DFT results

When Ca8ZnGa2 in C2/m is calculated with r²SCAN, the quadrupole coupling size (Ga) is 17.8 MHz and the highest NQR line (Ga) is 9.68 MHz.

We ran r2SCAN+rVV10 on Zn2GaCr3Te8 in R-3m and found that its quadrupole coupling size (Ga) is 1.89 MHz, its highest NQR line (Ga) is 0.943 MHz, its field gradient Vzz (Cr) is 1.08 ×10²¹ V/m², its field gradient's asymmetry (Cr) is 0.95, its quadrupole coupling size (Cr) is 3.90 MHz and its highest NQR line (Cr) is 2.23 MHz.

We ran r2SCAN+rVV10 on BaYbAsBr in R3m and found that its quadrupole coupling size (As) is 20.6 MHz, its highest NQR line (As) is 10.3 MHz, its field gradient Vzz (Br) is -3.42 ×10²¹ V/m², its field gradient's asymmetry (Br) is 0.00, its quadrupole coupling size (Br) is 25.5 MHz and its highest NQR line (Br) is 12.8 MHz.

When BaCrOsO6 in P312 is calculated with r²SCAN, the quadrupole coupling size (Cr) is 6.73 MHz, the highest NQR line (Cr) is 3.36 MHz, the field gradient Vzz (O) is 4.27 ×10²¹ V/m², the field gradient's asymmetry (O) is 0.60, the quadrupole coupling size (O) is 2.65 MHz and the highest NQR line (O) is 0.748 MHz.